Bi₂Ge₂S₇ (C2/m, monoclinic) by LAK -> median photon energy hν for optical transitions 4.150 eV
La₂ScAlO₆ (R3̄, rhombohedral) by TASK -> median photon energy hν for optical transitions 9.993 eV
ordered Mg₂Si₀.₇₅Ge₀.₂₅O₄ (Pm, monoclinic) by mTASK -> median photon energy hν for optical transitions 15.92 eV
Ti₄O₄TeS₃ (I4mm, tetragonal) by rev-vdW-DF2 -> median photon energy hν for optical transitions 2.377 eV